a-Ga-Zn-O (cation ratio Ga:Zn = 2:1), O atom (neighbours Ga at 1.86 Å (which has 4 O), Zn at 2.00 Å (4 O), Zn at 2.01 Å (4 O), Zn at 2.15 Å (4 O)), quenched structure 8 without defects, reorganized into a lower-energy form, spectrum broadened by 1 eV, energy scale aligned using the measured ZnO peak by r²SCAN with a full core hole (remark: such values missed their lab check; a learned potential made the glass) -> onset energy of the oxygen K-edge NEXAFS spectrum at the 0.25 Mb level 532.82 eV, E_centroid (O K-edge XAS, 528–548 eV) 538.46 eV, photon energy of the 1st of 3 absorption maxima at the oxygen K edge 534.4 eV, energy of the 2nd of 3 maxima in the oxygen K-edge X-ray absorption spectrum 537.5 eV, O K-edge XANES peak position (peak 3 of 3) 544.4 eV
a-InGaZnO (In:Ga:Zn = 1:1:2), O atom (neighbours Ga at 1.88 Å (which has 4 O), Zn at 1.97 Å (4 O), Zn at 1.99 Å (4 O), Zn at 2.13 Å (5 O)), no defects, quench #8, broadening = 1 eV, energy calibrated to expt. ZnO peak by LAK with a full core hole on r²SCAN geometries (remark: such values missed their lab check; a learned potential made the glass) -> onset energy of the oxygen K-edge NEXAFS spectrum at the 0.25 Mb level 532.54 eV, E_centroid (O K-edge XAS, 528–548 eV) 538.66 eV, photon energy of the 1st of 3 absorption maxima at the oxygen K edge 534.6 eV, energy of the 2nd of 3 maxima in the oxygen K-edge X-ray absorption spectrum 537.8 eV, O K-edge XANES peak position (peak 3 of 3) 542.7 eV
amorphous InGaZnO4 of low density (4.75 g/cm³), O atom (of a hydroxyl; neighbours Ga at 1.87 Å (which has 4 O), In at 2.21 Å (6 O); H at 0.964 Å; 0.96 Å from the defect) at interstitial H (charge +1; as a hydroxyl; nearest metals Ga at 2.4 Å, In at 2.7 Å, Ga at 3.3 Å, Zn at 3.5 Å and Ga at 3.7 Å), 1 eV broadening, energy scale calibrated to ZnO's measured peak by LAK with a full core hole on r²SCAN geometries (remark: such values missed their lab check; a learned potential made the glass) -> onset energy of the oxygen K-edge NEXAFS spectrum at the 0.25 Mb level 533.44 eV, E_centroid (O K-edge XAS, 528–548 eV) 539.19 eV, photon energy of the 1st of 2 absorption maxima at the oxygen K edge 535.7 eV, energy of the 2nd of 2 maxima in the oxygen K-edge X-ray absorption spectrum 540.9 eV
a-In-Zn-O (cation ratio In:Zn = 1:5), O atom (neighbours Zn at 1.90 Å (which has 4 O), Zn at 1.90 Å (4 O), In at 2.09 Å (6 O)), no defects, quench #3, broadening = 1 eV, energy calibrated to expt. ZnO peak by r²SCAN with half a core hole (remark: such values missed their lab check; a learned potential made the glass) -> onset energy of the oxygen K-edge NEXAFS spectrum at the 0.25 Mb level 531.29 eV, E_centroid (O K-edge XAS, 528–548 eV) 538.60 eV, photon energy of the 1st of 3 absorption maxima at the oxygen K edge 534.3 eV, energy of the 2nd of 3 maxima in the oxygen K-edge X-ray absorption spectrum 537.4 eV, O K-edge XANES peak position (peak 3 of 3) 544.5 eV
a-InGaZnO (In:Ga:Zn = 2:1:3), O atom (neighbours Zn at 1.81 Å (which has 3 O), Zn at 1.85 Å (4 O), Zn at 1.94 Å (4 O)), no defects, quench #5, broadening = 1 eV, energy calibrated to expt. ZnO peak by LAK with a full core hole on r²SCAN geometries (remark: such values missed their lab check; a learned potential made the glass) -> onset energy of the oxygen K-edge NEXAFS spectrum at the 0.25 Mb level 531.70 eV, E_centroid (O K-edge XAS, 528–548 eV) 538.93 eV, photon energy of the 1st of 3 absorption maxima at the oxygen K edge 533.3 eV, energy of the 2nd of 3 maxima in the oxygen K-edge X-ray absorption spectrum 535.6 eV, O K-edge XANES peak position (peak 3 of 3) 547.0 eV
a-In-Ga-O (cation ratio In:Ga = 1:1), O atom (neighbours Ga at 1.83 Å (which has 4 O), In at 2.03 Å (5 O), In at 2.24 Å (6 O)), no defects, quench #5, broadening = 1 eV, energy calibrated to expt. ZnO peak by r²SCAN with half a core hole (remark: such values missed their lab check; a learned potential made the glass) -> onset energy of the oxygen K-edge NEXAFS spectrum at the 0.25 Mb level 531.60 eV, E_centroid (O K-edge XAS, 528–548 eV) 538.67 eV, photon energy of the 1st of 3 absorption maxima at the oxygen K edge 535.2 eV, energy of the 2nd of 3 maxima in the oxygen K-edge X-ray absorption spectrum 540.8 eV, O K-edge XANES peak position (peak 3 of 3) 545.8 eV
a-InGaZnO (In:Ga:Zn = 3:2:1), O atom (neighbours Ga at 1.88 Å (which has 6 O), Ga at 1.92 Å (5 O), Zn at 1.94 Å (4 O), Zn at 2.37 Å (5 O)), no defects, quench #6, broadening = 1 eV, energy calibrated to expt. ZnO peak by LAK with a full core hole on r²SCAN geometries (remark: such values missed their lab check; a learned potential made the glass) -> onset energy of the oxygen K-edge NEXAFS spectrum at the 0.25 Mb level 532.55 eV, E_centroid (O K-edge XAS, 528–548 eV) 538.88 eV, photon energy of the 1st of 2 absorption maxima at the oxygen K edge 534.8 eV, energy of the 2nd of 2 maxima in the oxygen K-edge X-ray absorption spectrum 540.4 eV
a-Ga-Zn-O (cation ratio Ga:Zn = 5:1), O atom (neighbours Ga at 1.90 Å (which has 6 O), Ga at 1.92 Å (5 O), Zn at 2.09 Å (4 O), Ga at 2.13 Å (6 O)), no defects, quench #7, broadening = 1 eV, energy calibrated to expt. ZnO peak by LAK with a full core hole on r²SCAN geometries (remark: such values missed their lab check; a learned potential made the glass) -> onset energy of the oxygen K-edge NEXAFS spectrum at the 0.25 Mb level 532.66 eV, E_centroid (O K-edge XAS, 528–548 eV) 539.12 eV, photon energy of the 1st of 2 absorption maxima at the oxygen K edge 534.7 eV, energy of the 2nd of 2 maxima in the oxygen K-edge X-ray absorption spectrum 540.1 eV
a-Ga-Zn-O (cation ratio Ga:Zn = 1:1), O atom (neighbours Ga at 1.91 Å (which has 4 O), Zn at 1.92 Å (4 O), Zn at 1.98 Å (4 O), Zn at 2.17 Å (4 O); 3.84 Å from the defect) at an O vacancy (charge 0; the missing O was bonded to 2 Ga and 1 Zn; nearest metals Ga at 1.5 Å, Ga at 1.7 Å, Ga at 3.5 Å, Ga at 3.6 Å and Zn at 3.6 Å), 1 eV broadening, energies calibrated against the measured ZnO peak by r²SCAN with a full core hole (remark: such values missed their lab check; a learned potential made the glass; includes a lasting rearrangement of the glass) -> onset energy of the oxygen K-edge NEXAFS spectrum at the 0.25 Mb level 532.67 eV, E_centroid (O K-edge XAS, 528–548 eV) 538.57 eV, photon energy of the 1st of 2 absorption maxima at the oxygen K edge 536.4 eV, energy of the 2nd of 2 maxima in the oxygen K-edge X-ray absorption spectrum 542.7 eV
a-InGaZnO (In:Ga:Zn = 2:1:2), O atom (neighbours In at 2.06 Å (which has 6 O), In at 2.08 Å (5 O), Zn at 2.09 Å (5 O), Zn at 2.20 Å (5 O)), no defects, quench #5, broadening = 1 eV, energy calibrated to expt. ZnO peak by r²SCAN with half a core hole (remark: such values missed their lab check; a learned potential made the glass) -> onset energy of the oxygen K-edge NEXAFS spectrum at the 0.25 Mb level 531.26 eV, E_centroid (O K-edge XAS, 528–548 eV) 538.66 eV, photon energy of the 1st of 4 absorption maxima at the oxygen K edge 535.0 eV, energy of the 2nd of 4 maxima in the oxygen K-edge X-ray absorption spectrum 537.8 eV, O K-edge XANES peak position (peak 3 of 4) 540.4 eV, position of the 4th of 4 absorption peaks at the O K edge 546.1 eV
amorphous In-Ga oxide (In:Ga = 2:1), O atom (neighbours Ga at 1.86 Å (which has 4 O), In at 2.06 Å (6 O), In at 2.09 Å (6 O)), defect-free, quenched sample 7, 1 eV broadening, energy scale calibrated to ZnO's measured peak by LAK with a full core hole on r²SCAN geometries (remark: such values missed their lab check; a learned potential made the glass) -> onset energy of the oxygen K-edge NEXAFS spectrum at the 0.25 Mb level 531.77 eV, E_centroid (O K-edge XAS, 528–548 eV) 538.75 eV, photon energy of the 1st of 3 absorption maxima at the oxygen K edge 533.1 eV, energy of the 2nd of 3 maxima in the oxygen K-edge X-ray absorption spectrum 537.8 eV, O K-edge XANES peak position (peak 3 of 3) 540.3 eV
amorphous In-Ga-Zn oxide (In:Ga:Zn = 5:1:6), O atom (neighbours Ga at 1.86 Å (which has 4 O), In at 2.13 Å (4 O), In at 2.19 Å (5 O); 1.49 Å from the defect) at an O vacancy (charge +2; the missing O was bonded to 2 In and 1 Ga; nearest metals Ga at 1.8 Å, In at 2.4 Å, In at 2.6 Å, Zn at 3.2 Å and In at 3.5 Å), 1 eV broadening, energy scale calibrated to ZnO's measured peak by LAK with a full core hole on r²SCAN geometries (remark: such values missed their lab check; a learned potential made the glass) -> onset energy of the oxygen K-edge NEXAFS spectrum at the 0.25 Mb level 531.51 eV, E_centroid (O K-edge XAS, 528–548 eV) 538.24 eV, photon energy of the 1st of 3 absorption maxima at the oxygen K edge 533.2 eV, energy of the 2nd of 3 maxima in the oxygen K-edge X-ray absorption spectrum 537.9 eV, O K-edge XANES peak position (peak 3 of 3) 545.7 eV
a-In-Zn-O (cation ratio In:Zn = 1:2), O atom (neighbours Zn at 1.91 Å (which has 4 O), Zn at 1.93 Å (4 O), In at 2.15 Å (5 O); 3.14 Å from the defect) at an O vacancy (charge +2; the missing O was bonded to 1 In and 3 Zn; nearest metals Zn at 2.5 Å, In at 2.8 Å, Zn at 2.9 Å, Zn at 3.0 Å and Zn at 3.1 Å), 1 eV broadening, energies calibrated against the measured ZnO peak by r²SCAN with a full core hole (remark: such values missed their lab check; a learned potential made the glass) -> onset energy of the oxygen K-edge NEXAFS spectrum at the 0.25 Mb level 530.96 eV, E_centroid (O K-edge XAS, 528–548 eV) 538.70 eV, photon energy of the 1st of 4 absorption maxima at the oxygen K edge 534.1 eV, energy of the 2nd of 4 maxima in the oxygen K-edge X-ray absorption spectrum 537.7 eV, O K-edge XANES peak position (peak 3 of 4) 539.5 eV, position of the 4th of 4 absorption peaks at the O K edge 544.7 eV
a-InGaZnO (In:Ga:Zn = 1:2:1), O atom (neighbours Ga at 1.85 Å (which has 4 O), Ga at 1.90 Å (5 O), Ga at 2.05 Å (5 O)), no defects, quench #8, broadening = 1 eV, energy calibrated to expt. ZnO peak by r²SCAN with half a core hole (remark: such values missed their lab check; a learned potential made the glass) -> onset energy of the oxygen K-edge NEXAFS spectrum at the 0.25 Mb level 532.51 eV, E_centroid (O K-edge XAS, 528–548 eV) 539.05 eV, photon energy of the 1st of 3 absorption maxima at the oxygen K edge 535.6 eV, energy of the 2nd of 3 maxima in the oxygen K-edge X-ray absorption spectrum 538.8 eV, O K-edge XANES peak position (peak 3 of 3) 542.3 eV
a-InGaZnO (In:Ga:Zn = 1:3:2), random O atom, free of defects by LAK with a full core hole on r²SCAN geometries (remark: such values missed their lab check; a learned potential made the glass) -> onset energy of oxygen K-shell absorption (0.25 Mb crossing, 1 eV spectral broadening, calibrated with the measured ZnO peak, average of the 4 atoms with bonds to 1 Ga and 2 Zn) 532.12 eV, onset energy of oxygen K-shell absorption (0.25 Mb crossing, 1 eV spectral broadening, calibrated with the measured ZnO peak, average of the 3 atoms with bonds to 1 Ga and 3 Zn) 532.39 eV, onset energy of oxygen K-shell absorption (0.25 Mb crossing, 1 eV spectral broadening, calibrated with the measured ZnO peak, average of the 4 atoms with bonds to 2 In and 1 Ga) 531.55 eV, onset energy of oxygen K-shell absorption (0.25 Mb crossing, 1 eV spectral broadening, calibrated with the measured ZnO peak, average of the 7 atoms with bonds to 1 In and 2 Ga) 532.30 eV, O K-edge XAS onset energy averaged over the 5 sites coordinated by 1 In, 1 Ga and 1 Zn (at a cross section of 0.25 Mb, broadened by 1 eV, aligned to the experimental ZnO peak) 531.92 eV, onset energy of oxygen K-shell absorption (0.25 Mb crossing, 1 eV spectral broadening, calibrated with the measured ZnO peak, average of the 3 atoms with bonds to 1 In and 3 Zn) 531.84 eV
a-Ga-Zn-O (cation ratio Ga:Zn = 1:2), O atom (neighbours Ga at 1.92 Å (which has 4 O), Zn at 1.99 Å (4 O), Zn at 2.00 Å (4 O), Zn at 2.01 Å (4 O)), no defects, quench #7, broadening = 1 eV, energy calibrated to expt. ZnO peak by r²SCAN with half a core hole (remark: such values missed their lab check; a learned potential made the glass) -> onset energy of the oxygen K-edge NEXAFS spectrum at the 0.25 Mb level 532.38 eV, E_centroid (O K-edge XAS, 528–548 eV) 539.19 eV, photon energy of the 1st of 5 absorption maxima at the oxygen K edge 534.9 eV, energy of the 2nd of 5 maxima in the oxygen K-edge X-ray absorption spectrum 537.0 eV, O K-edge XANES peak position (peak 3 of 5) 538.7 eV, position of the 4th of 5 absorption peaks at the O K edge 540.3 eV
a-InGaZnO (In:Ga:Zn = 2:3:1), O atom (neighbours Ga at 1.96 Å (which has 4 O), In at 2.22 Å (5 O), In at 2.27 Å (5 O), In at 2.30 Å (6 O); 2.42 Å from the defect) at an O vacancy (charge +2; the missing O was bonded to 4 In; nearest metals In at 2.2 Å, In at 2.4 Å, In at 2.6 Å, Ga at 2.7 Å and In at 2.8 Å), 1 eV broadening, energies calibrated against the measured ZnO peak by r²SCAN with half a core hole (remark: such values missed their lab check; a learned potential made the glass) -> onset energy of the oxygen K-edge NEXAFS spectrum at the 0.25 Mb level 531.90 eV, E_centroid (O K-edge XAS, 528–548 eV) 538.40 eV, photon energy of the 1st of 4 absorption maxima at the oxygen K edge 533.5 eV, energy of the 2nd of 4 maxima in the oxygen K-edge X-ray absorption spectrum 537.4 eV, O K-edge XANES peak position (peak 3 of 4) 543.4 eV, position of the 4th of 4 absorption peaks at the O K edge 546.8 eV
amorphous In-Ga-Zn oxide (In:Ga:Zn = 4:1:1), O atom (neighbours Zn at 1.97 Å (which has 5 O), In at 2.05 Å (5 O), In at 2.13 Å (6 O)), defect-free, quenched sample 7, 1 eV broadening, energy scale calibrated to ZnO's measured peak by LAK with a full core hole on r²SCAN geometries (remark: such values missed their lab check; a learned potential made the glass) -> onset energy of the oxygen K-edge NEXAFS spectrum at the 0.25 Mb level 531.09 eV, E_centroid (O K-edge XAS, 528–548 eV) 538.34 eV, photon energy of the 1st of 3 absorption maxima at the oxygen K edge 533.8 eV, energy of the 2nd of 3 maxima in the oxygen K-edge X-ray absorption spectrum 537.8 eV, O K-edge XANES peak position (peak 3 of 3) 546.6 eV
a-In-Zn-O (cation ratio In:Zn = 2:1), O atom (neighbours In at 2.09 Å (which has 5 O), In at 2.13 Å (6 O), In at 2.22 Å (6 O), In at 2.23 Å (6 O)), no defects, quench #2, broadening = 1 eV, energy calibrated to expt. ZnO peak by r²SCAN with half a core hole (remark: such values missed their lab check; a learned potential made the glass) -> onset energy of the oxygen K-edge NEXAFS spectrum at the 0.25 Mb level 531.85 eV, E_centroid (O K-edge XAS, 528–548 eV) 538.39 eV, photon energy of the 1st of 3 absorption maxima at the oxygen K edge 533.6 eV, energy of the 2nd of 3 maxima in the oxygen K-edge X-ray absorption spectrum 538.7 eV, O K-edge XANES peak position (peak 3 of 3) 540.9 eV
a-In-Ga-O (cation ratio In:Ga = 3:1), O atom (neighbours Ga at 1.86 Å (which has 4 O), In at 2.09 Å (5 O), In at 2.22 Å (5 O); 2.57 Å from the defect) at an O vacancy (charge 0; the missing O was bonded to 3 In and 1 Ga; nearest metals Ga at 1.6 Å, In at 2.0 Å, In at 2.3 Å, In at 2.7 Å and Ga at 3.4 Å), 1 eV broadening, energies calibrated against the measured ZnO peak by r²SCAN with half a core hole (remark: such values missed their lab check; a learned potential made the glass; it may ionize in a larger cell) -> onset energy of the oxygen K-edge NEXAFS spectrum at the 0.25 Mb level 531.10 eV, E_centroid (O K-edge XAS, 528–548 eV) 538.09 eV, photon energy of the 1st of 3 absorption maxima at the oxygen K edge 534.3 eV, energy of the 2nd of 3 maxima in the oxygen K-edge X-ray absorption spectrum 537.4 eV, O K-edge XANES peak position (peak 3 of 3) 540.1 eV
a-InGaZnO (In:Ga:Zn = 5:1:3), O atom (neighbours Zn at 2.08 Å (which has 4 O), In at 2.17 Å (6 O), In at 2.18 Å (6 O), In at 2.29 Å (5 O)), no defects, quench #5, broadening = 1 eV, energy calibrated to expt. ZnO peak by LAK with a full core hole on r²SCAN geometries (remark: such values missed their lab check; a learned potential made the glass) -> onset energy of the oxygen K-edge NEXAFS spectrum at the 0.25 Mb level 531.33 eV, E_centroid (O K-edge XAS, 528–548 eV) 538.21 eV, photon energy of the 1st of 4 absorption maxima at the oxygen K edge 532.9 eV, energy of the 2nd of 4 maxima in the oxygen K-edge X-ray absorption spectrum 537.8 eV, O K-edge XANES peak position (peak 3 of 4) 541.1 eV, position of the 4th of 4 absorption peaks at the O K edge 544.8 eV
amorphous In-Ga oxide (In:Ga = 1:5), O atom (neighbours Ga at 1.82 Å (which has 4 O), Ga at 1.90 Å (4 O), In at 2.14 Å (5 O)), defect-free, quenched sample 8, 1 eV broadening, energy scale calibrated to ZnO's measured peak by r²SCAN with a full core hole (remark: such values missed their lab check; a learned potential made the glass) -> onset energy of the oxygen K-edge NEXAFS spectrum at the 0.25 Mb level 532.37 eV, E_centroid (O K-edge XAS, 528–548 eV) 538.79 eV, photon energy of the 1st of 4 absorption maxima at the oxygen K edge 534.4 eV, energy of the 2nd of 4 maxima in the oxygen K-edge X-ray absorption spectrum 538.0 eV, O K-edge XANES peak position (peak 3 of 4) 541.3 eV, position of the 4th of 4 absorption peaks at the O K edge 547.2 eV
Ga2O3 in the amorphous phase, O atom (neighbours Ga at 1.86 Å (which has 5 O), Ga at 1.86 Å (4 O), Ga at 1.89 Å (5 O)), no defects, quench #8, broadening = 1 eV, energy calibrated to expt. ZnO peak by r²SCAN with half a core hole (remark: such values missed their lab check; a learned potential made the glass) -> onset energy of the oxygen K-edge NEXAFS spectrum at the 0.25 Mb level 533.09 eV, E_centroid (O K-edge XAS, 528–548 eV) 539.63 eV, photon energy of the 1st of 3 absorption maxima at the oxygen K edge 535.1 eV, energy of the 2nd of 3 maxima in the oxygen K-edge X-ray absorption spectrum 537.7 eV, O K-edge XANES peak position (peak 3 of 3) 540.6 eV
a-In-Zn-O (cation ratio In:Zn = 5:1), O atom (neighbours In at 2.19 Å (which has 5 O), In at 2.21 Å (5 O), In at 2.23 Å (6 O), In at 2.34 Å (5 O)), no defects, quench #4, broadening = 1 eV, energy calibrated to expt. ZnO peak by LAK with a full core hole on r²SCAN geometries (remark: such values missed their lab check; a learned potential made the glass) -> onset energy of the oxygen K-edge NEXAFS spectrum at the 0.25 Mb level 531.21 eV, E_centroid (O K-edge XAS, 528–548 eV) 538.12 eV, photon energy of the 1st of 2 absorption maxima at the oxygen K edge 532.9 eV, energy of the 2nd of 2 maxima in the oxygen K-edge X-ray absorption spectrum 536.7 eV